Simulation summary

ordered LiTa0.5Nb0.5O3 (R3) by PBE (remark: doubtful: it includes the strain energy of another functional's geometry) -> ΔH_mix relative to LiTaO3 (R3c) and LiNbO3 (R3c) 2.847 meV atom⁻¹